1. a-GaZnO (Ga:Zn = 5:1), O atom (bonded to 2 Ga; 2.71 Å from the defect) at an O vacancy (charge 0; the missing O was bonded to 3 Ga; nearest metals Ga at 1.4 Å, Ga at 1.6 Å, Ga at 2.0 Å, Ga at 2.8 Å and Zn at 3.1 Å): HSE06 on r²SCAN geometries (remark: such values missed their lab check; a learned potential made the glass; the sign means little, as η is near 1) C_Q (e²qQ/h) of ¹⁷O -4.55 MHz
2. amorphous In-Ga-Zn oxide (In:Ga:Zn = 2:1:3), O atom (bonded to 3 In and 1 Zn; 2.61 Å from the defect) at interstitial H (charge -1; as H on metal; nearest metals Zn at 1.7 Å, Zn at 1.8 Å, Zn at 1.9 Å, Ga at 3.5 Å and In at 3.5 Å): DFT (r2SCAN) (remark: such values missed their lab check; a learned potential made the glass; usually not the lowest form at this charge; includes a lasting rearrangement of the glass) C_Q (e²qQ/h) of ¹⁷O 1.65 MHz, η (EFG) 0.61
3. amorphous oxide with a metal composition of In:Ga:Zn = 2:3:1, O atom (bonded to 1 In and 2 Ga; 2.72 Å from the defect) at an O vacancy (charge 0; the missing O was bonded to 1 In, 1 Ga and 1 Zn; nearest metals In at 1.8 Å, Ga at 2.0 Å, Zn at 2.2 Å, In at 3.3 Å and In at 3.5 Å): DFT (r2SCAN) (remark: such values missed their lab check; a learned potential made the glass; includes a lasting rearrangement of the glass) C_Q (e²qQ/h) of ¹⁷O 5.30 MHz, η (EFG) 0.31
4. amorphous oxide with a metal composition of In:Ga:Zn = 10:1:1, O atom (bonded to 2 In and 1 Ga; 3.16 Å from the defect) at an O vacancy (charge 0; the missing O was bonded to 3 In and 1 Ga; nearest metals Ga at 1.5 Å, In at 2.2 Å, In at 2.2 Å, In at 2.8 Å and In at 3.6 Å): HSE06 on r²SCAN geometries (remark: such values missed their lab check; a learned potential made the glass; the structure isn't a minimum in HSE06; includes a lasting rearrangement of the glass) C_Q (e²qQ/h) of ¹⁷O 5.32 MHz